DFT results

## diamond cubic Si [Fd-3m], Au on Si's site, charge +1, spin 1, about Cs symmetry, nucleus: Si with 3 Si at 2.34 to 2.35 Å and 1 Au at 2.44 Å, 2.44 Å from the atom with the most spin
DFT-HSE06 results
remark: the ground state is unsure; the isotropic part lacks core polarization
isotropic ²⁹Si hyperfine coupling a: -43.3 MHz
axial ²⁹Si hyperfine coupling b (A∥ = a + 2b): -17.2 MHz